compound  system  theory  remark  activation energy E_a (reference: reactants adsorbed separately) [eV]
reaction Rh(cod)(Cp)* + O* → Rh(cod)* + cyclo[CH(O)CHCHCHCH]* on Rh(100)  cod: 1,5-cyclooctadiene  RPBE//rev-vdW-DF2  the path may rise further; the barrier may be too low, as DFT didn't follow the whole path; only an estimate, as no saddle converged  0.54